First-principles data

At the r2SCAN with HSE06 band edges level, Co substituting for Ga in ordered In$_{1.5}$Ga$_{0.5}$O$_3$ (Ia$\bar{3}$, #206) shows a (-/0) charge transition level below the CBM of 0.15 eV.

According to DD-RSH-CAM, V vacancy in K3VO3S (P21/m) (remark: further charges may be stable) has a (0/+) charge transition level below the CBM of 2.69 eV.

At the r2SCAN with HSE06 band edges level, a Ba interstitial in Ba$_3$Nb$_2$O$_2$(PO$_4$)$_4$ (P$\bar{1}$, #2) (remark: further charges may be stable) shows a (+/2+) charge transition level below the CBM of 0.96 eV.

According to r2SCAN with HSE06 band edges, interstitial V in V2WO8 (Cm) (remark: further charges may be stable) has a (4+/5+) charge transition level below the CBM of 0.47 eV.

At the DD-RSH-CAM level, Mo on V's site in brannerite-type ZnV2O6 (C2/m) (remark: further charges may be stable) shows a (0/+) charge transition level below the CBM of 1.84 eV.

According to r2SCAN with HSE06 band edges, vanadium substituting for Ga in Ga$_2$Si$_2$O$_7$ (P2$_1$/c, #14) has a (-/0) charge transition level below the CBM of 0.58 eV.

At the r2SCAN with HSE06 band edges level, interstitial Cd in brannerite-type CdV2O6 (C2/m) (remark: further charges may be stable) shows a (0/+) charge transition level below the CBM of 0.86 eV.

At the r2SCAN with HSE06 band edges level, a vanadium interstitial in pucherite (BiVO$_4$) (remark: further charges may be stable) shows a (+/2+) charge transition level below the CBM of 0.73 eV.

At the r2SCAN with HSE06 band edges level, a Ti interstitial in Sr$_5$Ti$_2$N$_6$ (C2/c, #15) (remark: further charges may be stable) shows a (+/2+) charge transition level below the CBM of 0.35 eV.

According to r2SCAN with HSE06 band edges, Zn on Ag's site in AgZnVO4 (I-4) (remark: further charges may be stable) has a (0/+) charge transition level below the CBM of 0.81 eV.

According to r2SCAN with HSE06 band edges, Ba on K's site in KNaLaNbO5 (P4/nmm) (remark: further charges may be stable) has a (0/+) charge transition level below the CBM of 0.80 eV.

According to r2SCAN with HSE06 band edges, Cl substituting for O in ilmenite-type LiNbO$_3$ has a (0/+) charge transition level below the CBM of 1.37 eV.

According to DD-RSH-CAM, a Nd-on-Na antisite defect in Ruddlesden–Popper NaNdTiO$_4$ (P4/nmm, #129) (remark: further charges may be stable; The perfect crystal gains by a distortion that a defect or a carrier set off in another calculation, so it is probably unstable at 0 K, and these numbers are for the undistorted form; 4f levels left out) has a (+/2+) charge transition level below the CBM of 0.69 eV.

According to r2SCAN+rVV10 with HSE06 band edges, Nb on Sn's site in SnS2 (R-3m) (site 6c at 0 0 0.44) has a (-/0) charge transition level below the CBM of 0.36 eV.

According to r2SCAN with HSE06 band edges, a S interstitial in Dy$_2$OS$_2$ (P2$_1$/c, #14) (remark: further charges may be stable; 4f levels left out) has a (2-/0) charge transition level below the CBM of 1.14 eV.

At the r2SCAN with HSE06 band edges level, a La-on-Ca antisite defect in Ca$_2$LaNbO$_6$ (R3, #146) (site 3a at 0 0 0) (remark: further charges may be stable) shows a (0/+) charge transition level below the CBM of 0.71 eV.

According to r2SCAN with HSE06 band edges, Cl substituting for O in Bi$_4$Ti$_3$O$_{12}$ (Pc, #7) (site 2a at 0.22 0.3 0.19) (remark: further charges may be stable) has a (0/+) charge transition level below the CBM of 0.51 eV.

According to r2SCAN with HSE06 band edges, a Zr interstitial in Y$_4$Zr$_3$O$_{12}$ (P$\bar{1}$, #2) has a (-/0) charge transition level below the CBM of 0.56 eV.

At the r2SCAN with HSE06 band edges level, a Ga interstitial in GaVO$_4$ (C2/m, #12) shows a (+/2+) charge transition level below the CBM of 0.50 eV.

According to r2SCAN with HSE06 band edges, a N interstitial in wurtzite-derived Zn$_3$WN$_4$ (remark: further charges may be stable) has a (3-/-) charge transition level below the CBM of 0.08 eV.

At the r2SCAN with HSE06 band edges level, a N interstitial in Ba$_5$Si$_2$N$_6$ (P2$_1$2$_1$2$_1$, #19) shows a (3-/-) charge transition level below the CBM of 0.34 eV.

According to r2SCAN with HSE06 band edges, a N interstitial in beta-Ge$_3$N$_4$ (remark: further charges may be stable) has a (-/0) charge transition level below the CBM of 1.45 eV.

At the r2SCAN with HSE06 band edges level, C substituting for O in BaGe$_4$O$_9$ (P321, #150) (site 6g at 0.25 0.51 0.33) (remark: further charges may be stable; The perfect crystal gains by a distortion that a defect or a carrier set off in another calculation, so it is probably unstable at 0 K, and these numbers are for the undistorted form) shows a (2-/-) charge transition level below the CBM of 0.30 eV.

According to HSE06, N substituting for O in alpha-SnO (P4/nmm, #129) has a (-/0) charge transition level below the CBM of 0.23 eV.